Formula	Space group	System	Theory	Remark	Result
polar orthorhombic (Pca21) Hf0.5Zr0.5O2 with Cd on 9.38% of the cation sites and compensating vacancies on 4.69% of the O sites	-	stress-free, one quasi-random Zr15Hf14Cd3O61 cell, uniform polarization reversal through the tetragonal structure	r2SCAN+rVV10	not checked against measurements; the polar phase is strongly distorted; a more distorted form of the stress-free polar phase is lower; the tetragonal structure is distorted; the reversed state isn't stable	E_b to reach the tetragonal phase 8.4 meV per formula unit
the gas-phase reaction Pd(OAc)2 → Pd(OAc) + OAc	-	-	a collision-limit estimate on ωB97M(2)//PBE0-D3(BJ)	not checked against measurements	log10(k∞,max/s⁻¹) at 200 °C -18.5; log10(k∞,max/s⁻¹) at 300 °C -11.6; log10(k∞,max/s⁻¹) at 400 °C -6.8
amorphous In-Ga-Zn oxide (In:Ga:Zn = 3:2:1)	-	O atom (bonded to 2 In and 1 Ga; 2.69 Å from the defect) at an O vacancy (charge +2; the missing O was bonded to 2 In, 1 Ga and 1 Zn; nearest metals Zn at 2.5 Å, In at 2.8 Å, Ga at 2.8 Å, In at 3.3 Å and In at 3.5 Å)	DFT-r2SCAN	not checked against measurements; a learned potential made the glass; includes a lasting rearrangement of the glass; without the cell's charged background, about 0.2 eV higher per unit of positive charge; with the core hole its sign may differ	initial-state ΔBE(O 1s) vs. the O mean in the defect-free film 0.14 eV; ΔE_B(O 1s, initial state) with respect to the same site in the defect-free cell -0.20 eV
MgO	No. 225	brittle cleavage parallel to the (100) crystallographic plane, cut between atomic planes 2.10 Å apart, with Mg and O outermost on both sides	DFT-r2SCAN	-	unrelaxed separation energy at an opening displacement of 0.15 Å 0.129 J/m²; unrelaxed separation energy at an opening displacement of 0.3 Å 0.396 J/m²; unrelaxed separation energy at an opening displacement of 0.38 Å 0.554 J/m²; unrelaxed separation energy at an opening displacement of 0.45 Å 0.691 J/m²; unrelaxed separation energy at an opening displacement of 0.6 Å 0.971 J/m²; unrelaxed separation energy at an opening displacement of 0.8 Å 1.287 J/m²
polar orthorhombic (Pca21) HfO2 with Y on 12.5% of the cation sites and compensating vacancies on 3.12% of the O sites	-	stress-free, one quasi-random Hf28Y4O62 cell	r2SCAN+rVV10	-	volume per cation 33.86 Å^3; average anion off-centering along the polar direction, relative to the fluorite sites 0.241 angstrom
Al3Ti	No. 139	stoichiometric crystal, D022 structure	r2SCAN + transition-state theory with r2SCAN vibrations	this method missed its lab check on diffusion in compounds	E_a of the formula-unit net-transport diffusivity (not tracer) at 300 °C, ⊥ c 4.36 eV; log10 of the mass-transport (not tracer) diffusion coefficient of whole formula units in cm²/s at 100 °C in the basal plane -58.2; log10 of the mass-transport (not tracer) diffusion coefficient of whole formula units in cm²/s at 300 °C in the basal plane -37.7; log10 of the mass-transport (not tracer) diffusion coefficient of whole formula units in cm²/s at 400 °C in the basal plane -32.0; D_0,⟂c(formula unit), net transport, not tracer 4 cm²/s; basal-plane activation volume for net diffusive transport of whole formula units (not tracer diffusion) 0.97 atomic volumes
O-covered Mo(110) (0.50 ML, threefold sites, 2×1)	-	surface Mo atom (bonded to 2 H, O and 10 Mo, and to B of the adsorbate; 1.1 Å below the adsorbate-free surface's top heavy atom) beside reacted B2H6 (split into B2H5 (on Mo and O) and H (on Mo)), coverage 0.89 per nm²	r2SCAN+rVV10	other products may be lower	min. Mo-H bond distance 1.88 angstrom; maximum bond distance r_max(Mo–H) 1.97 angstrom; interatomic distance between bonded Mo and O atoms 2.27 angstrom; shortest Mo–Mo bond 2.60 angstrom; upper end of the Mo–Mo bond-length range 3.26 angstrom; Mo–B bond length to the adsorbate 2.59 angstrom
Ru	No. 194	suspended 0.86 nm diameter [10-10]-oriented nanowire, 20 atoms per repeat, 300 K, current along the wire	PBEsol on rescaled r2SCAN geometries	not checked against measurements; functionals differ widely on its moments	ballistic conductance for a Fermi level shift of -0.2 eV 5.84 G₀; ballistic conductance for a Fermi level shift of -0.1 eV 6.18 G₀; ballistic conductance for a Fermi level shift of +0.1 eV 6.84 G₀; ballistic conductance for a Fermi level shift of +0.2 eV 6.34 G₀
Y-doped wurtzite AlN with Y on 41.7% of cation sites	-	stress-free, one quasi-random Al28Y20N48 cell, uniform polarization reversal through the layered hexagonal structure	r2SCAN+rVV10	-	volume per cation at the transition state 25.74 Å^3; ratio of lattice constants c/a at the transition state 1.286; calculated band gap E_g (at the transition state) 1.73 eV
amorphous In-Zn oxide (In:Zn = 2:1)	-	Zn atom (bonded to 4 O; 3.42 Å from the defect) at an O vacancy (charge 0; the missing O was bonded to 3 In; nearest metals In at 1.4 Å, In at 2.1 Å, In at 2.4 Å, In at 3.3 Å and In at 3.3 Å)	DFT-r2SCAN	such values missed their lab check; a learned potential made the glass	C_Q(⁶⁷Zn) 25.3 MHz; quadrupolar asymmetry parameter η_Q 0.66
bare Cu(111)	-	Al atom (bonded to F and 2 C, and to 2 Cu of the surface) of intact adsorbed AlMe2F, coverage 1.14 per nm²	r2SCAN+rVV10	-	interatomic distance between bonded Al and F atoms 1.73 angstrom; interatomic distance between bonded Al and C atoms 1.97 angstrom; shortest Al(adsorbate)–Cu(surface) bond length 2.67 angstrom; longest Al–Cu bond length to the surface 2.68 angstrom; z − z(top heavy atom of the adsorbate-free surface) 2.3 angstrom
initially bare NiO(100) after substitution of 0.7 O per nm², each by 2 Cl	-	removal of one surface atom as NiCl2(g), 1.38 nm² cell	RPBE//r2SCAN+rVV10	not checked against measurements; an upper bound	E_removal (easiest site found, any ligands from the surface) 1.85 eV
dried non-crystalline SiO2 with strained, surface-exposed Si and free OH at an areal density of 1.4 nm⁻²	-	surface Si atom (bonded to 4 O, and to O of the adsorbate; 1.5 Å below the adsorbate-free surface's top heavy atom) beside intact adsorbed HCOOH, coverage 0.69 per nm²	r2SCAN ΔSCF on r2SCAN+rVV10 geometries	its lab check passed, but had no case like this; one small patch, and a learned potential made the glass; the surface is metastable, as it has a lower form; at best metastable, as a reacted form is lower	E_B(Si 2p3/2) (adsorbate-free surface E_vac = 0, calibrated to one experimental line) 109.67 eV; Si 2p3/2 binding energy shift relative to the substrate peak 0.86 eV; initial-state contribution to the substrate-referenced silicon 2p3/2 binding-energy shift 1.05 eV; Si 2p3/2 final-state shift vs. the substrate line -0.19 eV
cubic diamond (C)	-	iron in an interstitial position, charge -2	DFT-PBEsol	from a small supercell, whose images affect the defect strongly	on-site force constant of Fe along the softest direction 39.3 eV/Å²; intermediate principal value of the onsite force-constant tensor Φ_ii of the iron atom 55.2 eV/Å²; largest eigenvalue of the on-site force-constant matrix of Fe 78.5 eV/Å²
Ti-doped polar orthorhombic HfO2 (Pca2₁) with Ti on 12.5% of cation sites	-	stress-free, one quasi-random Hf28Ti4O64 cell, uniform polarization reversal through the tetragonal structure	r2SCAN+rVV10	the tetragonal structure is distorted	volume per cation at the transition state 32.97 Å^3; calculated band gap E_g (at the transition state) 3.45 eV
a free-standing (100) film of 3 cation layers cut from tetragonal (P42/nmc) HfO2	-	indexed on a 3.6 × 3.6 × 5.2 Å cell, bare	PBEsol on r2SCAN+rVV10 geometries	not checked against measurements; the film left that phase as it relaxed, and what it became depends on the search	surface excess energy per unit area relative to the parent crystal, averaged over both sides 1.450 J/m²; total energy relative to the bulk m-phase (P21/c) 1244.2 meV per cation; vacuum-level difference ΔE_vac between the two sides (absolute value) 0.00 eV